Task: estimate the transition-state theory on rev-vdW-DF2//r2SCAN+rVV10 (no better than guessing on published processes) result for the initial uptake of tricarbonyl(trimethylenemethane)ruthenium after the inhibitor ethanol (100 Pa; a layer with a one-molecule gap in each cell wherever it stays) on bare TiN(100) versus amorphous SiO2 with 4.1 OH per nm² (precursor pressure of 10 Pa) (remark: this method missed its lab check on sticking probabilities; first steps on ideal surfaces, not a film's selectivity; one patch of a glass that a learned potential made; the limits are for a further step that takes 1 s or no time; the reference surface relaxed to a lower form; the slab has a lower form; this approach missed its lab check on selectivity; uptake on TiN(100) may be too low).
Answer: lower end of the estimated range of log10 of the TiN(100) versus SiO2 uptake-rate ratio at 150 °C -24.4, lower end of the estimated range of log10 of the TiN(100) versus SiO2 uptake-rate ratio at 250 °C -22.2, lower end of the estimated range of log10 of the TiN(100) versus SiO2 uptake-rate ratio at 350 °C -20.6, upper limit of the common logarithm of the ratio of the uptake rate on the (100) surface of TiN to that on SiO2 at 150 °C -15.5, upper limit of the common logarithm of the ratio of the uptake rate on the (100) surface of TiN to that on SiO2 at 250 °C -10.5 and upper limit of the common logarithm of the ratio of the uptake rate on the (100) surface of TiN to that on SiO2 at 350 °C -6.9